Calculated properties

[rev-vdW-DF2] (101)-oriented alpha-cristobalite SiO2 with 4.9 Q3 Si-OH surface sites per nm², band of the O-H stretch of weakly hydrogen-bonded OH bonded to Si (the lower in wavenumber of 2 such; one mode per cell) at the reacting site after the step O-H* + HfBr4 → O-HfBr3* + HBr, 1.6 nm² surface cell (remark: such values missed their lab check in r2SCAN+rVV10; the product may have lower forms): harmonic wavenumber = 3478 cm-1
[rev-vdW-DF2] bare Si(100), with buckled dimers (p(2×2)), band of the antisymmetric Si-C stretch of CH3 bonded to Si (mixed with the rock of CH3 bonded to Si; one mode per cell) at the reacting site after the step SiMe3(NMe2) → SiMe3* + NMe2*, 1.2 nm² cell (remark: the product may have lower forms): harmonic wavenumber = 668 cm-1